According to r2SCAN+rVV10, the reaction O-H* + O-Pd(acac)* → (O)2Pd* + Hacac (later ligand exchange; following O-H* + Pd(acac)2 → O-Pd(acac)* + Hacac; the grafted Pd is bonded to one O and one OH of the surface) on amorphous SiO2 with 4.1 OH per nm² (1.45 nm² cell) (remark: may be largely strain; one patch of a glass that a learned potential made) has a highest occupied level of the slab (after the step, with any gaseous product gone, relative to vacuum) of -6.95 eV, a lowest unoccupied level of the slab (after the step, with any gaseous product gone, relative to vacuum) of -5.76 eV and a change in the cell's outward dipole (after the step, with any gaseous product gone, from the surface before the step) of -0.07 e Å.